Simulation summary

* orthorhombic zirconium molybdate, -0.8% biaxial strain in the (001) plane: r²SCAN energy relative to the unstrained structure 0.839 meV atom⁻¹, half-trace of the in-plane stress tensor (compression negative) -0.936 GPa